LDA run on antipolar orthorhombic (Pbca) HfO2 doped with 6.25 cat.% La, charge-compensated by oxygen vacancies on 1.56% of the O sites, epitaxially strained to the (001) plane of the polar phase at -1% biaxial strain, in its own lowest-energy orientation, single Hf30La2O63 SQS (remark: not checked against measurements) finished: energy relative to the polar Pca21 film = -15.4 meV per formula unit
r2SCAN run on monoclinic (P21/c) Hf0.5Zr0.5O2 with N on 3.12% of the anion sites and compensating vacancies on 1.56% of the O sites, clamped to the polar phase's (111) plane at -2% biaxial strain, in its own lowest orientation, one quasi-random Hf16Zr16O61N2 cell (remark: not checked against measurements; the monoclinic phase is strongly distorted) finished: energy relative to the polar Pca21 film = -11.1 meV per formula unit
HSE06 on r2SCAN+rVV10 geometries run on Ce-substituted Pca2₁ ZrO2, 12.5% of cation sites, epitaxially strained to the (001) plane of the polar phase at 0% biaxial strain, in its own lowest-energy orientation, single Zr28Ce4O64 SQS (remark: not checked against measurements) finished: energy relative to the polar Pca21 film = 0.0 meV per formula unit
LDA run on polar o-ZrO2 with 6.25% of the cations replaced by Ga and 1.56% of the O sites left vacant as compensation, epitaxially strained to the (111) plane of the polar phase at 0% biaxial strain, in its own lowest-energy orientation, single Zr30Ga2O63 SQS (remark: not checked against measurements) finished: energy relative to the polar Pca21 film = 0.0 meV per formula unit
HSE06 on r2SCAN+rVV10 geometries run on polar o-Hf0.5Zr0.5O2 with 12.5% of the cations replaced by Al and 3.12% of the O sites left vacant as compensation, epitaxially strained to the (001) plane of the polar phase at 0% biaxial strain, in its own lowest-energy orientation, single Hf14Zr14Al4O62 SQS (remark: not checked against measurements; a more distorted form of the stress-free polar phase is lower; the best-oriented polar phase is strongly distorted) finished: energy relative to the polar Pca21 film = 0.0 meV per formula unit
PBEsol run on tetragonal (P42/nmc) HfO2 co-doped with 6.25 at.% Y and 6.25 at.% Nb (cation basis), epitaxially strained to the (001) plane of the polar phase at 0% biaxial strain, in its own lowest-energy orientation, single Hf28Y2Nb2O64 SQS (remark: the same calculation in r2SCAN+rVV10 missed its lab check) finished: energy relative to the polar Pca21 film = 52.2 meV per formula unit
r2SCAN+rVV10 run on ZrO2 + 6.25 at.% La + 6.25 at.% Nb (cation basis), orthorhombic Pbca, antipolar, epitaxially strained to the (001) plane of the polar phase at -2% biaxial strain, in its own lowest-energy orientation, single Zr28La2Nb2O64 SQS (remark: not checked against measurements) finished: energy relative to the polar Pca21 film = -39.9 meV per formula unit
PBEsol run on antipolar orthorhombic (Pbca) HfO2 with Ti on 12.5% of the cation sites, clamped to the polar phase's (001) plane at +2% biaxial strain, in its own lowest orientation, one quasi-random Hf28Ti4O64 cell (remark: not checked against measurements) finished: energy relative to the polar Pca21 film = -10.5 meV per formula unit
r2SCAN+rVV10 run on polar o-Hf0.5Zr0.5O2 with 12.5% of the cations replaced by Sc and 3.12% of the O sites left vacant as compensation, epitaxially strained to the (111) plane of the polar phase at -2% biaxial strain, in its own lowest-energy orientation, single Hf14Zr14Sc4O62 SQS (remark: not checked against measurements; the polar phase is strongly distorted; the best-oriented polar phase is strongly distorted) finished: energy relative to the polar Pca21 film = -0.3 meV per formula unit
r2SCAN run on antipolar orthorhombic (Pbca) Hf0.5Zr0.5O2 doped with 3.12 cat.% Ba, charge-compensated by oxygen vacancies on 1.56% of the O sites, epitaxially strained to the (001) plane of the polar phase at -2% biaxial strain, in its own lowest-energy orientation, single Zr16Hf15BaO63 SQS (remark: not checked against measurements) finished: energy relative to the polar Pca21 film = -42.5 meV per formula unit
LDA run on polar o-HfO2 with 6.25% of the cations replaced by Mg and 3.12% of the O sites left vacant as compensation, epitaxially strained to the (111) plane of the polar phase at 0% biaxial strain, in its own lowest-energy orientation, single Hf30Mg2O62 SQS (remark: not checked against measurements) finished: energy relative to the polar Pca21 film = 0.0 meV per formula unit
r2SCAN+rVV10 run on antipolar orthorhombic (Pbca) HfO2 with Be on 3.12% of the cation sites and compensating vacancies on 1.56% of the O sites, clamped to the polar phase's (111) plane at -2% biaxial strain, in its own lowest orientation, one quasi-random Hf31BeO63 cell (remark: not checked against measurements) finished: energy relative to the polar Pca21 film = -21.7 meV per formula unit
PBEsol run on orthorhombic antipolar polymorph of Hf0.5Zr0.5O2 with Pbca symmetry, epitaxially strained to the (011) plane of the polar phase at +3% biaxial strain, in its own lowest-energy orientation, single Hf16Zr16O64 SQS (remark: not checked against measurements) finished: energy relative to the polar Pca21 film = 4.9 meV per formula unit
HSE06 on r2SCAN+rVV10 geometries run on tetragonal (P42/nmc) HfO2 co-doped with 6.25 at.% Y and 6.25 at.% Ta (cation basis), epitaxially strained to the (001) plane of the polar phase at -2% biaxial strain, in its own lowest-energy orientation, single Hf28Y2Ta2O64 SQS (remark: the same calculation in r2SCAN+rVV10 missed its lab check; the tetragonal cell is distorted, and is tetragonal only on average) finished: energy relative to the polar Pca21 film = 25.3 meV per formula unit
HSE06 on r2SCAN+rVV10 geometries run on tetragonal (P42/nmc) HfO2 with Y on 6.25% of the cation sites and compensating vacancies on 1.56% of the O sites, clamped to the polar phase's (111) plane at -2% biaxial strain, in its own lowest orientation, one quasi-random Hf30Y2O63 cell (remark: the same calculation in r2SCAN+rVV10 missed its lab check; the tetragonal cell is distorted, and is tetragonal only on average) finished: energy relative to the polar Pca21 film = 5.1 meV per formula unit
HSE06 on r2SCAN+rVV10 geometries run on tetragonal (P42/nmc) ZrO2 with Be on 3.12% of the cation sites and compensating vacancies on 1.56% of the O sites, clamped to the polar phase's (001) plane at +2% biaxial strain, in its own lowest orientation, one quasi-random Zr31BeO63 cell (remark: the same calculation in r2SCAN+rVV10 missed its lab check; the tetragonal cell is distorted, and is tetragonal only on average) finished: energy relative to the polar Pca21 film = -0.3 meV per formula unit
LDA run on HfO2 in the tetragonal P42/nmc structure with In replacing 6.25% of the cations, charge-balanced by vacancies on 1.56% of the O sites, epitaxially strained to the (111) plane of the polar phase at -2% biaxial strain, in its own lowest-energy orientation, single Hf30In2O63 SQS (remark: the same calculation in r2SCAN+rVV10 missed its lab check; the tetragonal cell is distorted, and is tetragonal only on average) finished: energy relative to the polar Pca21 film = 14.5 meV per formula unit
r2SCAN run on ZrO2 with the monoclinic P21/c structure, Ga acceptors on 12.5% of the cation sublattice, O-site vacancies (3.12%) providing charge compensation, epitaxially strained to the (111) plane of the polar phase at +2% biaxial strain, in its own lowest-energy orientation, single Zr28Ga4O62 SQS (remark: not checked against measurements; the polar phase is strongly distorted) finished: energy relative to the polar Pca21 film = 11.6 meV per formula unit
LDA run on polar o-HfO2 with 6.25% of the cations replaced by Sc and 1.56% of the O sites left vacant as compensation, epitaxially strained to the (001) plane of the polar phase at +2% biaxial strain, in its own lowest-energy orientation, single Hf30Sc2O63 SQS (remark: not checked against measurements) finished: energy relative to the polar Pca21 film = -14.1 meV per formula unit
HSE06 on r2SCAN+rVV10 geometries run on P21/c monoclinic phase of Hf0.5Zr0.5O2 with Y dopants on 6.25% of cation sites and Ta co-dopants on 6.25%, epitaxially strained to the (001) plane of the polar phase at -2% biaxial strain, in its own lowest-energy orientation, single Hf14Zr14Y2Ta2O64 SQS (remark: not checked against measurements) finished: energy relative to the polar Pca21 film = -45.5 meV per formula unit
r2SCAN+rVV10 run on Hf0.5Zr0.5O2 in the tetragonal P42/nmc structure with Sr replacing 6.25% of the cations, charge-balanced by vacancies on 3.12% of the O sites, epitaxially strained to the (001) plane of the polar phase at 0% biaxial strain, in its own lowest-energy orientation, single Hf15Zr15Sr2O62 SQS (remark: this method missed its lab check; the tetragonal cell is distorted, and is tetragonal only on average) finished: energy relative to the polar Pca21 film = -5.5 meV per formula unit
r2SCAN+rVV10 run on HfO2 in the tetragonal P42/nmc structure with Y replacing 12.5% of the cations, charge-balanced by vacancies on 3.12% of the O sites, epitaxially strained to the (001) plane of the polar phase at 0% biaxial strain, in its own lowest-energy orientation, single Hf28Y4O62 SQS (remark: this method missed its lab check; the tetragonal cell is distorted, and is tetragonal only on average) finished: energy relative to the polar Pca21 film = 8.8 meV per formula unit
r2SCAN+rVV10 run on Hf0.5Zr0.5O2 in the tetragonal P42/nmc structure with Zn replacing 3.12% of the cations, charge-balanced by vacancies on 1.56% of the O sites, epitaxially strained to the (001) plane of the polar phase at 0% biaxial strain, in its own lowest-energy orientation, single Zr16Hf15ZnO63 SQS (remark: this method missed its lab check) finished: energy relative to the polar Pca21 film = 38.8 meV per formula unit
r2SCAN+rVV10 run on monoclinic ZrO2 (P21/c) alloyed with Ti at 12.5% of the metal sites, epitaxially strained to the (111) plane of the polar phase at +2% biaxial strain, in its own lowest-energy orientation, single Zr28Ti4O64 SQS (remark: not checked against measurements; the polar phase is strongly distorted) finished: energy relative to the polar Pca21 film = -8.3 meV per formula unit